WV2C2Si [P63/mmc] by hybrid DFT (HSE06) → lowest optical phonon at the zone centre (negative if imaginary) 63.08 cm⁻¹
CuNiCo4 [F-43m], on the lattice of TiNiCo4 by MACE-MPA-0 (machine-learned potential) → lowest optical phonon at the zone centre (negative if imaginary) -47.89 cm⁻¹
CuAuSn [I4/mmm, No. 139], +1% (001) biaxial strain by DFT-PBEsol → lowest optical phonon at the zone centre (negative if imaginary) 31.39 cm⁻¹
ScAuS2 [R3m] by DFT (r2SCAN) → lowest optical phonon at the zone centre (negative if imaginary) -77.45 cm⁻¹, mean electronic relative permittivity 9.880, long-wavelength refractive index (mean over directions) 3.143
Rb₂CdBr₄ [I4/mmm, No. 139], in the Rb₂CrBr₄ lattice by DFT-PBEsol → lowest optical phonon at the zone centre (negative if imaginary) 28.66 cm⁻¹
ordered Ti₂BiSb₂.₅As₀.₅ [Amm2, No. 38], -2.4% (010) biaxial strain by DFT-PBEsol → lowest optical phonon at the zone centre (negative if imaginary) 64.69 cm⁻¹
ordered Hg₀.₂₅Cd₀.₇₅O [Pmmm, No. 47] by DFT (r2SCAN) → lowest optical phonon at the zone centre (negative if imaginary) 73.10 cm⁻¹
Sc3PdN [I4/mcm] by MACE-MPA-0 (machine-learned potential) → lowest optical phonon at the zone centre (negative if imaginary) -62.31 cm⁻¹